overlayer of N(CH3)2 on Si-terminated Mo3Si(110), 1.35 nm² cell | rev-vdW-DF2 (remark: not checked against measurements) | Ē_f per adsorbate (θ = 5.2 nm⁻², zero of energy: CH4(g), NH3(g), H2(g)): 1.38 eV | Ē_f per adsorbate (θ = 5.9 nm⁻², zero of energy: CH4(g), NH3(g), H2(g)): 1.59 eV
H-covered W(110) surface (atomic H adlayer), 1.14 nm² cell | r²SCAN+rVV10//rev-vdW-DF2 | mean formation energy per adsorbate at 16.7 per nm², against H2(g): -0.77 eV | mean formation energy per adsorbate at 22.0 per nm², against H2(g): -0.60 eV | mean formation energy per adsorbate at 23.7 per nm², against H2(g): -0.54 eV
an adlayer of atomic Ir on Al/Ir-terminated IrAl(110), 1.02 nm² cell | RPBE//rev-vdW-DF2 (remark: not checked against measurements; lies above a mixture of thinner and denser layers in rev-vdW-DF2) | integral formation energy per adsorbate at 3.9 nm⁻², Ir(s) reference: 1.06 eV | integral formation energy per adsorbate at 5.9 nm⁻², Ir(s) reference: 0.99 eV | integral formation energy per adsorbate at 7.8 nm⁻², Ir(s) reference: 0.72 eV | integral formation energy per adsorbate at 9.8 nm⁻², Ir(s) reference: 0.63 eV | integral formation energy per adsorbate at 11.7 nm⁻², Ir(s) reference: 0.48 eV | integral formation energy per adsorbate at 13.7 nm⁻², Ir(s) reference: 0.38 eV
OH adlayer on the Ni/Si-terminated NiSi(010) surface (b < a < c), 1.16 nm² cell | rev-vdW-DF2 (remark: not checked against measurements) | E_form per adsorbate (mean, 0.9 nm⁻², reference states H2O(g), H2(g)): -1.20 eV | E_form per adsorbate (mean, 6.9 nm⁻², reference states H2O(g), H2(g)): -1.39 eV
CH3C overlayer on Ru(10-15), 1.35 nm² cell | rev-vdW-DF2 (remark: a forced packing, past saturation) | E_form per adsorbate (mean, 12.6 nm⁻², reference states CH4(g), H2(g)): 2.03 eV
Cl adlayer on the mixed Al/Ni-terminated NiAl(110) surface, 0.94 nm² cell | optB88-vdW//rev-vdW-DF2 (remark: not checked against measurements; lies above a mixture of thinner and denser layers in rev-vdW-DF2) | mean formation energy per adsorbate at 3.2 per nm², against Cl2(g): -1.96 eV | mean formation energy per adsorbate at 4.3 per nm², against Cl2(g): -1.98 eV | mean formation energy per adsorbate at 5.3 per nm², against Cl2(g): -2.01 eV | mean formation energy per adsorbate at 7.5 per nm², against Cl2(g): -2.02 eV
an adlayer of OH on Si-terminated TiSi(210) (axes b < c < a), 0.97 nm² cell | optB88-vdW//rev-vdW-DF2 (remark: not checked against measurements; at best metastable in rev-vdW-DF2; lies above a mixture of thinner and denser layers in rev-vdW-DF2) | E_form per adsorbate (mean, 12.3 nm⁻², reference states H2O(g), H2(g)): -0.91 eV
an adlayer of atomic F on N-terminated ε-TaN(10-11), 1.12 nm² cell | optB88-vdW//rev-vdW-DF2 (remark: not checked against measurements; the surface itself rearranges; at best metastable in rev-vdW-DF2; lies above a mixture of thinner and denser layers in rev-vdW-DF2) | mean formation energy per adsorbate at 16.1 per nm², against F2(g): -4.00 eV
CH3O(ads) layer on MoSi2(110) (tetragonal phase, Mo/Si-term.), 1.25 nm² cell | r²SCAN+rVV10//rev-vdW-DF2 (remark: not checked against measurements; the surface itself rearranges) | Ē_f per adsorbate (θ = 9.6 nm⁻², zero of energy: CH4(g), H2O(g), H2(g)): 0.60 eV
overlayer of NH on Si-terminated CoSi2(111), 1.12 nm² cell | rev-vdW-DF2 (remark: not checked against measurements; the surface itself rearranges) | E_form per adsorbate (mean, 3.6 nm⁻², reference states NH3(g), H2(g)): -0.10 eV | E_form per adsorbate (mean, 9.9 nm⁻², reference states NH3(g), H2(g)): -0.02 eV | E_form per adsorbate (mean, 10.8 nm⁻², reference states NH3(g), H2(g)): 0.01 eV | E_form per adsorbate (mean, 11.7 nm⁻², reference states NH3(g), H2(g)): 0.03 eV | E_form per adsorbate (mean, 15.2 nm⁻², reference states NH3(g), H2(g)): 0.10 eV
an adlayer of IrCp on Ir(111), 1.61 nm² cell | r²SCAN+rVV10//rev-vdW-DF2 (remark: not checked against measurements; at best metastable in rev-vdW-DF2; a forced packing, past saturation; lies above a mixture of thinner and denser layers in rev-vdW-DF2) | mean energy of formation per adsorbate from Ir(s), CH4(g) and H2(g) at 5.0 per nm²: 6.43 eV
SiF/C54-TiSi2(131) adlayer (Si/Ti-terminated substrate, axes a < b < c), 1.11 nm² cell | rev-vdW-DF2 (remark: not checked against measurements; at best metastable in rev-vdW-DF2) | Ē_f per adsorbate (θ = 0.9 nm⁻², zero of energy: HF(g), SiH4(g), H2(g)): -1.95 eV
Cl adlayer on the mixed Al/Ru-terminated RuAl(110) surface, 1.01 nm² cell | RPBE//rev-vdW-DF2 (remark: not checked against measurements; at best metastable in rev-vdW-DF2; a forced packing, past saturation; lies above a mixture of thinner and denser layers in rev-vdW-DF2) | mean formation energy per adsorbate at 12.8 per nm², against Cl2(g): -0.81 eV
N-covered Ni(111) surface (atomic N adlayer), 0.85 nm² cell | RPBE//rev-vdW-DF2 (remark: not checked against measurements; lies above a mixture of thinner and denser layers in rev-vdW-DF2) | mean formation energy per adsorbate at 11.8 per nm², against N2(g): 0.75 eV | mean formation energy per adsorbate at 17.7 per nm², against N2(g): 1.73 eV
an adlayer of NH on Cu(111), 0.9 nm² cell | r²SCAN+rVV10//rev-vdW-DF2 | E_form per adsorbate (mean, 1.1 nm⁻², reference states NH3(g), H2(g)): 0.55 eV | E_form per adsorbate (mean, 4.4 nm⁻², reference states NH3(g), H2(g)): 0.54 eV
adlayer of atomic Si on Si-terminated IrSi(011) (axes b < a < c), 1.57 nm² cell | RPBE//rev-vdW-DF2 (remark: not checked against measurements; lies above a mixture of thinner and denser layers in rev-vdW-DF2) | E_form per adsorbate (mean, 5.1 nm⁻², reference states SiH4(g), H2(g)): -0.29 eV
I adlayer on the mixed Hf/N-terminated HfN(100) surface, 1.03 nm² cell | RPBE//rev-vdW-DF2 (remark: not checked against measurements; the program warned about an electronic state) | mean formation energy per adsorbate at 7.8 per nm², against I2(g): -1.44 eV
an adlayer of CN on Al-terminated θ-CuAl2(001), 1.46 nm² cell | r²SCAN+rVV10//rev-vdW-DF2 (remark: not checked against measurements; the surface itself rearranges; may be far too high, as forms that rebuild the surface were set aside) | Ē_f per adsorbate (θ = 9.6 nm⁻², zero of energy: CH4(g), NH3(g), H2(g)): 2.77 eV
atomic Si overlayer on Ti5Si3(0001) with both Si and Ti exposed, 1.44 nm² cell | RPBE//rev-vdW-DF2 (remark: not checked against measurements; lies above a mixture of thinner and denser layers in rev-vdW-DF2; its magnetic state may differ from rev-vdW-DF2's) | E_form per adsorbate (mean, 14.6 nm⁻², reference states SiH4(g), H2(g)): -0.08 eV
adlayer of atomic Sc on Sc/Si-terminated ScSi(010) (axes c < a < b), 1.16 nm² cell | optB88-vdW//rev-vdW-DF2 (remark: not checked against measurements) | integral formation energy per adsorbate at 0.9 nm⁻², Sc(s) reference: 1.35 eV | integral formation energy per adsorbate at 6.9 nm⁻², Sc(s) reference: 0.23 eV
CH adlayer on the Mo/N-terminated β-Mo2N(001) surface, 1.08 nm² cell | r²SCAN+rVV10//rev-vdW-DF2 (remark: not checked against measurements; the surface itself rearranges; lies above a mixture of thinner and denser layers in rev-vdW-DF2) | E_form per adsorbate (mean, 9.3 nm⁻², reference states CH4(g), H2(g)): 1.41 eV
an adlayer of atomic F on Rh(111), 1.01 nm² cell | rev-vdW-DF2 | mean formation energy per adsorbate at 1.0 per nm², against F2(g): -2.59 eV | mean formation energy per adsorbate at 4.0 per nm², against F2(g): -2.59 eV | mean formation energy per adsorbate at 6.0 per nm², against F2(g): -2.55 eV | mean formation energy per adsorbate at 7.9 per nm², against F2(g): -2.50 eV | mean formation energy per adsorbate at 9.9 per nm², against F2(g): -2.40 eV | mean formation energy per adsorbate at 11.9 per nm², against F2(g): -2.32 eV
an adlayer of atomic Cl on Mo(111), 1.2 nm² cell | rev-vdW-DF2 | mean formation energy per adsorbate at 0.8 per nm², against Cl2(g): -2.99 eV | mean formation energy per adsorbate at 3.3 per nm², against Cl2(g): -3.07 eV | mean formation energy per adsorbate at 5.8 per nm², against Cl2(g): -3.10 eV | mean formation energy per adsorbate at 6.7 per nm², against Cl2(g): -3.04 eV | mean formation energy per adsorbate at 7.5 per nm², against Cl2(g): -2.93 eV | mean formation energy per adsorbate at 9.2 per nm², against Cl2(g): -2.66 eV
P-covered Pt(111) surface (atomic P adlayer), 1.29 nm² cell | optB88-vdW//rev-vdW-DF2 (remark: the surface itself rearranges) | E_form per adsorbate (mean, 9.3 nm⁻², reference states PH3(g), H2(g)): -1.28 eV | E_form per adsorbate (mean, 11.7 nm⁻², reference states PH3(g), H2(g)): -1.04 eV